{"compound": "Ca₆RuSb₂", "space_group": "P6̄2m, #189", "method": "r2SCAN+rVV10", "mean atoms-in-molecules (AIM) charge on Ca [e]": 1.26, "mean atoms-in-molecules (AIM) charge on Ru [e]": -3.23, "mean atoms-in-molecules (AIM) charge on Sb [e]": -2.17}
{"compound": "NiRhPd₄", "space_group": "C2/m, #12", "method": "DFT (r2SCAN)", "calculated VBM–CBM gap [eV]": 0.00}
{"compound": "Sr5Pt2Ga5", "space_group": "C2/m", "method": "DFT (r2SCAN)", "volume per atom [A^3/atom]": 27.8}
{"compound": "AgAtCl₅", "space_group": "P1̄, #2", "method": "r2SCAN+rVV10", "main component V_zz of the EFG tensor at At [×10²¹ V/m²]": -390, "asymmetry parameter η of the At EFG tensor": 0.02}
{"compound": "Rb₂Ag₃PaBr₁₂", "space_group": "R3̄m, #166", "method": "r2SCAN+rVV10", "volume per atom [A^3/atom]": 40.3}
{"compound": "FeGa₂O₄", "space_group": "I4₁/amd, #141", "method": "r2SCAN+U", "Pugh's ratio B/G": 2.72, "v_l [km/s]": 7.00, "transverse sound velocity [km/s]": 3.48, "average sound velocity [km/s]": 3.90, "Debye characteristic temperature [K]": 529, "minimum lattice thermal conductivity κ_min [W/(m·K)]": 1.6}
{"compound": "Tl₂MgF₄", "space_group": "I4/mmm, #139", "method": "r2SCAN shifted to the HSE06 gap", "absorption threshold for vertical transitions at α = 1 μm⁻¹ [eV]": 4.70, "calculated onset energy in excess of the band gap E_g [eV]": 0.00, "absorption threshold for vertical transitions at α = 10 μm⁻¹ [eV]": 4.84, "direct-transition absorption coefficient α(589 nm) [per μm]": 0.00, "theoretical maximum power conversion efficiency of a 0.5 μm thick solar cell from direct absorption [%]": 0.0}
{"compound": "MgNi₂H₃", "space_group": "Cmce, #64", "method": "DFT (r2SCAN)", "reflectance at a wavelength of 450 nm [%]": 35, "reflectance at a wavelength of 550 nm [%]": 27, "reflectance at a wavelength of 633 nm [%]": 25, "reflectance at a wavelength of 650 nm [%]": 26}
{"compound": "V3Ru3Rh2", "space_group": "Pmmm", "method": "DFT (r2SCAN)", "partial DOS of V 3d states at E_F per eV and V atom": 1.07, "partial DOS of Ru 4d states at E_F per eV and Ru atom": 0.77, "partial DOS of Rh 4d states at E_F per eV and Rh atom": 0.56}
{"compound": "Cs4I3Cl", "space_group": "Cmmm", "method": "r2SCAN+rVV10", "calculated minimum vertical gap between the valence and conduction bands [eV]": 4.35, "calculated SOC-corrected band gap [eV]": 4.09}
{"compound": "YbY2RhPd2Pb3", "space_group": "Amm2", "method": "DFT (r2SCAN)", "total magnetic moment per atom [μ_B/atom]": 0.00}
{"compound": "SrSn₂GeBr₈", "space_group": "P2/m, #10", "method": "r2SCAN+rVV10", "density-of-states mass of conduction electrons [m_e]": 1.8, "effective density of states in the conduction band at 300 K [cm⁻³]": 5.8e+19, "E_CB2 − E_CB1 [eV]": 0.00, "hole effective mass [m_e]": 0.60, "hole density-of-states effective mass [m_e]": 0.58, "effective density of states for holes at T = 300 K [cm⁻³]": 1.1e+19}